DFT results

Compound	Symmetry	Case	Theory	Remark	Ionization energy [eV]	experimental value
BiSbSe3	-	nanosheet	PBE+D3(BJ)	-	5.62	-
SnO2	-	slab cut parallel to the (110) plane, thickness ≈ 7 Å, Zr substituted for the outermost Sn	LDA	-	5.95	-
Zn2PBr	R3m	nanosheet, 3-layer stack	r2SCAN	doubtful	4.20	-
ZrTiO4(100) slab	Pmn2_1	3.9 Å thin film	PBE+U	-	7.28	-
SrCd2P2	-	slab cut parallel to the (0001) plane, approximately 15 Å thick, indexed in the ordered unit cell, with Mg on the outermost Cd sites	PBE	-	3.83	-
stishovite (SiO2)	P42/mnm	(001) surface, 6.7 Å film	HSE06@PBE	-	8.33	SiO2 (amorphous): ionisation energy = 9.4 eV
Bi2Sb2S3Te3	-	nanosheet	HSE06	doubtful	5.79	-
Cd2Hg2ZnS5(100) slab	Imm2	4.1 Å thin film	PBEsol	-	5.66	-
α-LiSiNO(100) slab	-	7.8 Å thin film	rev-vdW-DF2	-	6.21	-
ferroelectric orthorhombic HfO2(100) slab	-	7.8 Å thin film	PBEsol	-	7.21	-
δ-GaSe	P6_3mc	nanosheet, 1 monolayer	r2SCAN+D3(BJ)	-	6.15	GaSe (phase not stated): ionisation energy = 5.4 eV
CuPt-ordered InAlP2	R3m	(11-20) surface, 4.0 Å film	LDA	-	5.90	-